Relaxed structures from a DFT study of Mg on Si's site next to a vacancy of C in SiC (P63mc); 4H polytype, on the C site with 4 Si at 1.88 to 1.90 Å and the Si site with 4 C at 1.88 to 1.89 Å

They can include metastable forms, forms that only their symmetry keeps from distorting, and reference structures, such as a clean host or a free molecule. Many lattices were held, and may come from another functional. Learned potentials proposed many of the starting structures, and made any amorphous part.

A supercell with the defect (79 C, 1 Mg and 79 Si atoms), relaxed in r2SCAN:
159
Lattice="-6.1558 10.6622 0 7.6948 -2.6655 -10.0772 -12.3116 -5.3311 0" pbc="T T T"
Si -7.685 -2.665 -10.073
Si 1.522 -2.662 -10.076
Si -9.162 -0.044 -10.056
Si -6.147 -0.003 -10.075
Si -3.079 -0.002 -10.076
Si -4.601 2.668 -10.076
Si -1.542 2.66 -10.073
Si 1.542 2.654 -10.067
Si -3.083 5.329 -10.076
Si -0.067 5.288 -10.06
C -6.155 -5.334 -8.193
C -3.078 -5.335 -8.19
C -7.696 -2.662 -8.19
C -4.618 -2.667 -8.191
C -1.541 -2.664 -8.185
C 1.533 -2.666 -8.185
C 4.614 -2.666 -8.19
C -9.247 0.011 -8.196
C -6.158 0.004 -8.191
C -3.078 0.001 -8.188
C -0.001 0.001 -8.188
C 3.078 0 -8.189
C -7.691 2.667 -8.187
C -4.611 2.666 -8.188
C -1.534 2.667 -8.188
C 1.54 2.666 -8.186
C -6.154 5.331 -8.187
C -3.075 5.335 -8.191
C 0.015 5.342 -8.199
C -10.772 2.649 -8.045
Si -4.616 -6.244 -7.559
Si -6.154 -3.564 -7.562
Si -3.081 -3.563 -7.564
Si -0.004 -3.556 -7.561
Si -7.688 -0.891 -7.558
Si -4.619 -0.893 -7.562
Si -1.54 -0.89 -7.558
Si 1.539 -0.888 -7.56
Si 4.624 -0.89 -7.562
Si -6.158 1.785 -7.558
Si -3.079 1.777 -7.556
Si 0.001 1.772 -7.553
Si 3.081 1.774 -7.557
Si -7.7 4.441 -7.56
Si -4.618 4.443 -7.559
Si -1.544 4.443 -7.562
Si 1.539 4.441 -7.554
Si -3.077 7.116 -7.561
Si -9.247 1.802 -7.539
Si 0.014 7.132 -7.541
C -7.69 -6.222 -5.667
C -9.234 -3.554 -5.667
C -6.159 -3.554 -5.665
C -3.08 -3.552 -5.661
C -10.774 -0.882 -5.668
C -7.699 -0.888 -5.667
C -4.622 -0.89 -5.671
C -1.539 -0.888 -5.659
C 1.537 -0.887 -5.66
C -6.152 1.778 -5.663
C -3.076 1.777 -5.665
C 0.001 1.776 -5.657
C -7.696 4.442 -5.66
C -4.615 4.442 -5.664
C -1.537 4.445 -5.673
C -6.159 7.106 -5.661
C -3.083 7.11 -5.66
C -12.33 1.768 -5.642
C -9.216 1.768 -5.641
C -10.772 4.456 -5.649
Si -1.541 -2.666 -5.055
Si -10.772 2.665 -5.051
Si -4.621 7.999 -5.055
Si -9.223 -5.332 -5.045
Si -6.151 -5.331 -5.037
Si -10.769 -2.66 -5.04
Si -7.695 -2.667 -5.04
Si -4.622 -2.665 -5.043
Si -12.314 0.004 -5.031
Si -9.231 0.003 -5.03
Si -6.158 0.002 -5.042
Si -3.086 -0.001 -5.046
Si 0 -0.001 -5.034
Si -13.851 2.666 -5.034
Si -7.691 2.663 -5.032
Si -4.614 2.664 -5.038
Si -1.539 2.669 -5.041
Si -9.237 5.33 -5.038
Si -6.157 5.325 -5.044
Si -3.077 5.332 -5.043
C -9.222 -5.335 -3.169
C -10.771 -2.657 -3.166
C -4.618 -2.667 -3.152
C -6.162 -0.001 -3.154
C -3.09 -0.006 -3.17
C -10.772 2.664 -3.151
C -1.539 2.674 -3.167
C -6.153 5.327 -3.151
C -3.076 5.332 -3.155
C -7.696 -2.667 -3.15
C -12.312 -0.003 -3.146
C -9.235 -0.002 -3.146
C 0 0.008 -3.112
C -13.852 2.667 -3.145
C -7.691 2.667 -3.143
C -4.615 2.664 -3.149
C -12.308 5.332 -3.147
C -9.229 5.331 -3.146
C -7.699 7.99 -3.14
C -4.614 7.993 -3.139
Si -6.157 8.877 -2.608
Si -10.733 -4.423 -2.502
Si -7.688 -4.444 -2.514
Si -12.31 -1.784 -2.518
Si -9.235 -1.777 -2.511
Si -6.159 -1.777 -2.521
Si -3.089 -1.768 -2.531
Si -13.847 0.888 -2.52
Si -10.773 0.888 -2.518
Si -7.699 0.888 -2.517
Si -4.624 0.885 -2.516
Si -1.576 0.907 -2.504
Si -6.153 3.548 -2.517
Si -15.379 3.567 -2.527
Si -12.307 3.555 -2.521
Si -9.234 3.55 -2.521
Si -3.074 3.552 -2.517
Si -10.77 6.218 -2.52
Si -7.692 6.205 -2.527
Si -4.613 6.207 -2.529
C -10.618 -4.374 -0.691
C -1.691 0.957 -0.691
C -12.31 -1.783 -0.628
C -9.222 -1.755 -0.618
C -6.15 -1.773 -0.625
C -13.851 0.891 -0.624
C -10.775 0.891 -0.623
C -7.704 0.896 -0.622
C -4.656 0.885 -0.622
C -15.396 3.569 -0.633
C -12.31 3.557 -0.624
C -9.232 3.557 -0.624
C -6.158 3.558 -0.622
C -3.091 3.578 -0.624
C -13.809 6.217 -0.62
C -10.755 6.222 -0.624
C -7.678 6.22 -0.631
C -4.63 6.225 -0.634
C -9.224 8.898 -0.636
Mg -6.155 10.587 -0.063
Si -10.759 -2.684 -0.014
Si -7.694 -2.665 -0.002
Si -12.31 -0.011 -0.003
Si -9.235 0.006 0.001
Si -3.09 0.034 -0.008
Si -1.546 2.648 -0.013
Si -7.695 2.665 0
Si -4.618 2.664 -0.002
Si -15.376 5.367 -0.006
